Simulation summary

At the r2SCAN+rVV10 level, an N atom (bonded to N, and to 3 Co of the surface) of intact adsorbed N2O on bare Co(0001) (coverage 1.19 per nm²) (remark: at best metastable, as a reacted form is lower) shows a d_N-N of 1.30 Å, a smallest r(N–Co) to a substrate atom of 1.87 Å, a distance from N to the farthest surface Co atom bonded to it of 2.00 Å and a Δz above the uppermost heavy atom of the adsorbate-free surface of 1.3 Å.